Compound	Symmetry	Theory	Result
SrV2(PO4)2·2H2O	C2/m	r2SCAN+U	density of states effective mass for electrons 0.51 m_0; effective density of states for electrons at T = 300 K 9.1e+18 cm⁻³; ΔE to next CB (same spin) 0.87 eV; hole effective mass mh* 9.7 m_0; effective hole mass for density of states calculations 9.6 m_0; Nv at 300 K 7.5e+20 cm⁻³
Ag₂HgGeS₄	Pc	r²SCAN	density of states effective mass for electrons 0.14 m_0; effective density of states for electrons at T = 300 K 1.3e+18 cm⁻³; ΔE to next CB 1.25 eV; hole effective mass mh* 1.2 m_0; effective hole mass for density of states calculations 1.3 m_0; Nv at 300 K 3.9e+19 cm⁻³
Cs₂KVF₆	R-3m	r2SCAN+U	density of states effective mass for electrons 16 m_0; effective density of states for electrons at T = 300 K 1.7e+21 cm⁻³; ΔE to next CB (same spin) 2.13 eV; E_CBM(opposite spin) − E_CBM 1.22 eV; effective hole mass for density of states calculations 26 m_0; Nv at 300 K 3.4e+21 cm⁻³
Al₄CON₂	I-42m	r²SCAN	density of states effective mass for electrons 0.41 m_0; effective density of states for electrons at T = 300 K 6.6e+18 cm⁻³; ΔE to next CB 0.61 eV; hole effective mass mh* 1.0 m_0; effective hole mass for density of states calculations 2.4 m_0; Nv at 300 K 9.1e+19 cm⁻³
SrPbZn₂F₈	I-4	r²SCAN	density of states effective mass for electrons 1.3 m_0; effective density of states for electrons at T = 300 K 3.9e+19 cm⁻³; ΔE to next CB 1.14 eV; hole effective mass mh* 4.2 m_0; effective hole mass for density of states calculations 9.1 m_0; Nv at 300 K 6.9e+20 cm⁻³
In₂MoO₆	P4₂/mnm	r²SCAN	density of states effective mass for electrons 0.75 m_0; effective density of states for electrons at T = 300 K 1.6e+19 cm⁻³; ΔE to next CB 1.10 eV; hole effective mass mh* 2.2 m_0; effective hole mass for density of states calculations 2.1 m_0; Nv at 300 K 7.5e+19 cm⁻³
Rb2NaCeF6	I4/m	r2SCAN+U	density of states effective mass for electrons 48 m_0; effective density of states for electrons at T = 300 K 8.4e+21 cm⁻³; ΔE to next CB (same spin) 0.00 eV; E_CBM(opposite spin) − E_CBM 0.21 eV; effective hole mass for density of states calculations 34 m_0; Nv at 300 K 5.1e+21 cm⁻³
Be(NH₃)₂F₂	P2₁/c	r2SCAN+rVV10	density of states effective mass for electrons 0.56 m_0; effective density of states for electrons at T = 300 K 1.1e+19 cm⁻³; ΔE to next CB 1.20 eV; hole effective mass mh* 4.2 m_0; effective hole mass for density of states calculations 6.7 m_0; Nv at 300 K 4.4e+20 cm⁻³
iron(II) titanate	Cmcm	r2SCAN+U	density of states effective mass for electrons 2.9 m_0; effective density of states for electrons at T = 300 K 1.3e+20 cm⁻³; ΔE to next CB (same spin) 0.03 eV; hole effective mass mh* 26 m_0; effective hole mass for density of states calculations 22 m_0; Nv at 300 K 2.5e+21 cm⁻³
PbPtTiO6	P-31c	r²SCAN	density of states effective mass for electrons 0.93 m_0; effective density of states for electrons at T = 300 K 2.2e+19 cm⁻³; ΔE to next CB 0.67 eV; hole effective mass mh* 2.8 m_0; effective hole mass for density of states calculations 8.4 m_0; Nv at 300 K 6.1e+20 cm⁻³
MnF₃·3H₂O	P2₁/c	r2SCAN+U+rVV10	density of states effective mass for electrons 22 m_0; effective density of states for electrons at T = 300 K 2.6e+21 cm⁻³; ΔE to next CB (same spin) 0.00 eV; E_CBM(opposite spin) − E_CBM 1.90 eV; hole effective mass mh* 37 m_0; effective hole mass for density of states calculations 12 m_0
Lu₄N₂S₃	C2/m	r²SCAN	density of states effective mass for electrons 2.2 m_0; effective density of states for electrons at T = 300 K 8.3e+19 cm⁻³; ΔE to next CB 1.10 eV; hole effective mass mh* 0.70 m_0; effective hole mass for density of states calculations 1.1 m_0; Nv at 300 K 2.9e+19 cm⁻³
BaBe2Si2O7	Pmn21	r²SCAN	density of states effective mass for electrons 0.45 m_0; effective density of states for electrons at T = 300 K 7.7e+18 cm⁻³; ΔE to next CB 0.74 eV; hole effective mass mh* 6.2 m_0; effective hole mass for density of states calculations 11 m_0; Nv at 300 K 9.1e+20 cm⁻³
magnesium tin nitride	Pna2₁	r²SCAN	density of states effective mass for electrons 0.19 m_0; effective density of states for electrons at T = 300 K 2e+18 cm⁻³; ΔE to next CB 2.45 eV; hole effective mass mh* 1.1 m_0; effective hole mass for density of states calculations 1.6 m_0; Nv at 300 K 5.3e+19 cm⁻³
KFe₃(HPO₄)₂(H₂PO₄)F₂	C2/c	r2SCAN+U	density of states effective mass for electrons 13 m_0; effective density of states for electrons at T = 300 K 1.1e+21 cm⁻³; ΔE to next CB (same spin) 0.26 eV; effective hole mass for density of states calculations 19 m_0; Nv at 300 K 2.1e+21 cm⁻³; VB1–VB2 splitting in the spin channel of the VBM 0.08 eV
Rb₃Ta₂NCl₁₀	I4/mmm	r2SCAN+rVV10	density of states effective mass for electrons 2.5 m_0; effective density of states for electrons at T = 300 K 1e+20 cm⁻³; ΔE to next CB 0.01 eV; hole effective mass mh* 3.3 m_0; effective hole mass for density of states calculations 9.4 m_0; Nv at 300 K 7.2e+20 cm⁻³